First-principles data

(0001)-oriented InAgTl2Sb2Te2Se4 surface (P-3m1, no. 164) by DFT-r2SCAN -> surface energy 0.21 J/m2
(331)-oriented ordered In0.25Al0.75As surface (P-43m, no. 215) by r2SCAN+rVV10 (remark: may be polar) -> surface energy 1.08 J/m2
(001)-oriented Nb3Ta2Cs5O10F10 surface (I4/m, no. 87) by DFT-r2SCAN -> surface energy 0.16 J/m2
(0001)-oriented AlMg2Ca2ON3 surface (P3m1, no. 156) by DFT-r2SCAN (remark: may be polar) -> surface energy 0.98 J/m2
SrInSn4 (Immm), (110) surface by DFT-r2SCAN (remark: perhaps lowered by a distortion) -> surface energy 0.50 J/m2
(02-21)-oriented TiZr3Zn4N8 surface (P3m1, no. 156) by DFT-PBEsol (remark: may be polar) -> surface energy 1.34 J/m2
(112)-oriented Nb6Ta2O surface (I4/mmm, no. 139) by DFT-r2SCAN -> surface energy 2.48 J/m2
(311)-oriented BeNiSi surface (F-43m, no. 216), ISPIN = 1 by DFT-r2SCAN -> surface energy 1.65 J/m2
(0001)-oriented InTl3Sb2Te2Se4 surface (P-3m1, no. 164) by DFT-r2SCAN -> surface energy 0.17 J/m2
(001)-oriented SnHfO4 surface (Pmn21, no. 31) by DFT-r2SCAN -> surface energy 1.49 J/m2
(110)-oriented Ga2BeO4 surface (I-4, no. 82) by DFT-r2SCAN (remark: may be polar) -> surface energy 1.85 J/m2
(20-21)-oriented MAX-phase GaZr2C surface by DFT-r2SCAN -> surface energy 1.85 J/m2
(130)-oriented BePtSc surface (Cmcm, no. 63) by DFT-r2SCAN -> surface energy 1.52 J/m2
(0001)-oriented ZrBr2 surface (R-3m, no. 166) by r2SCAN+rVV10 -> surface energy 0.14 J/m2
(110)-oriented IrRhCa surface (P4122, no. 91) by DFT-r2SCAN -> surface energy 1.76 J/m2
(10-10)-oriented Mo3W2Mg3N10 surface (P63/mmc, no. 194) by DFT-r2SCAN -> surface energy 2.84 J/m2
Fe3CoSi4 (P3), (11-22) surface by DFT-PBEsol -> surface energy 2.66 J/m2
Zn9Ga4Te11 (Pm), (100) surface by r2SCAN+rVV10 -> surface energy 0.47 J/m2
(130)-oriented Ni2CoSi6 surface (Cmcm, no. 63), ISPIN = 1 by DFT-PBEsol -> surface energy 1.65 J/m2
Sr3Mg6Si5 (P63/m), (11-22) surface by DFT-r2SCAN (remark: may be polar) -> surface energy 0.83 J/m2
(0001)-oriented ZrLiSe2 surface (P63/mmc, no. 194) by DFT-r2SCAN -> surface energy 0.54 J/m2
Sr2Br3F13 (P-1), (-111) surface by DFT-r2SCAN -> surface energy 0.15 J/m2
(001)-oriented Zn2HgTe2I2 surface (P-4m2, no. 115) by r2SCAN+rVV10 -> surface energy 0.11 J/m2
(530)-oriented ClF8P surface (C2/c, no. 15) by r2SCAN+rVV10 -> surface energy 0.15 J/m2